* AlH2(CH3) adsorbed on Al-terminated D023-ZrAl3(110): rev-vdW-DF2 (remark: this method missed its lab check on binding energies) harmonic free energy of adsorption at 10 Pa (200 °C) -0.87 eV, harmonic free energy of adsorption at 10 Pa (300 °C) -0.60 eV, harmonic free energy of adsorption at 10 Pa (400 °C) -0.33 eV
* Ir interstitial in a-Zr2Al2O7, Fermi level at the middle of the band gap: r2SCAN meta-GGA (remark: not checked against measurements; a learned potential made the glass) most stable charge state 1 e
* a-In-Ga-O (cation ratio In:Ga = 3:1), In atom (bonded to 5 O; to 6 O without the defect; 2.37 Å from the defect) at an O vacancy (charge 0; the missing O was bonded to 3 In and 1 Ga; nearest metals In at 1.5 Å, In at 2.4 Å, Ga at 2.5 Å, In at 2.6 Å and In at 2.8 Å): r2SCAN meta-GGA (remark: such values missed their lab check, which had only other elements; a learned potential made the glass; it may ionize in a larger cell; includes a lasting rearrangement of the glass) quadrupole coupling C_Q of ¹¹⁵In 212 MHz, field-gradient asymmetry η 0.55
* amorphous 2:1:1 indium-gallium-zinc oxide, In atom (bonded to 6 O; 3.90 Å from the defect) at two interstitial H from a split H2 (charge 0; as one H on metal and a hydroxyl; the metals nearest to either H are In at 1.7 Å, Zn at 2.5 Å, Ga at 2.6 Å, In at 2.6 Å and Ga at 3.0 Å): HSE06 on r²SCAN geometries (remark: such values missed their lab check, which had only other elements; a learned potential made the glass; the structure isn't a minimum in HSE06) quadrupole coupling C_Q of ¹¹⁵In -121 MHz